Calculated properties

Crystal; Symmetry; System; Theory; Remark; Result; experimental value
Sn2Zn2SeTe3; P3m1; -; r²SCAN+rVV10; -; formation enthalpy -0.3 eV atom⁻¹; -
B2 TiRu; Pm-3m, No. 221; uniaxial [111] strain of -1%; HSE06 hybrid DFT; -; "near-Fermi-level density of states (DOS, window half-width ≈ 0.2 eV) 0.156 states/eV per atom; average Fermi velocity 8.925 10⁵ m/s; E_strain 1.477 meV per atom; σ_uniaxial (tensile > 0) -3.051 GPa"; -
Mg3RuPd2InPb2; Amm2, No. 38; -; AM05; -; theoretical bandgap energy 0.0 eV; -
FeCo2Ni; I4/mmm, No. 139; lattice parameters set to FePt2Ni values; BLYP; -; "near-Fermi-level density of states (DOS, window half-width ≈ 0.2 eV) 1.408 states/eV per atom; average Fermi velocity 2.490 10⁵ m/s; electron spin polarization in an energy window around E_F -77.42 %; largest local magnetic moment (spin contribution) 2.967 μ_B"; -
As6S2Te7; C2/m, No. 12; -; r²SCAN+D3(BJ); doubtful: the gap is so narrow that the bands may be inverted; orientationally averaged effective hole mass (harmonic average) 0.429 m_0; -
AgPd5Cd2; I4/mmm; -; HSE06 hybrid DFT; -; near-Fermi-level density of states (DOS, window half-width ≈ 0.2 eV) 0.288 states/eV per atom; -
Zr4CoPt3Ge4; Pm, No. 6; -; SCAN; -; near-Fermi-level density of states (DOS, window half-width ≈ 0.4 eV) 0.473 states/eV per atom; -
SnO; Pca21, No. 29; -; rev-vdW-DF2; -; "optical absorption threshold at 10 per micron 2.651 eV; 589 nm reflectivity 26.64 %; optical constant n at 589 nm 3.133; k at 589 nm 0.013; optical constant n at 193 nm 1.675; k at 193 nm 1.249"; SnO (P4/nmm): refractive index = 2.78 (at 589 nm)